Simulation summary

[DFT-r2SCAN] CaF2 (P-62m): bulk modulus = 98 GPa [experimental value: CaF2 (fluorite, Fm-3m): bulk modulus = 86.3 GPa (298 K, adiabatic, from single-crystal constants)]
[DFT-r2SCAN] intermetallic Y2Ni3AgSn4 (P-4m2): states at Fermi level with spin-orbit coupling = 0.42 per eV per atom
[DFT-r2SCAN] intermetallic DyNiGa (Pnma): mean Bader charge (Dy) = 1.48 e, mean Bader charge (Ni) = -0.96 e, mean Bader charge (Ga) = -0.52 e
[DFT-r2SCAN] As3P (Cmcm): reflectance (450 nm) = 59 %, reflectance (550 nm) = 56 %, reflectance (633 nm) = 55 %, reflectance (650 nm) = 55 %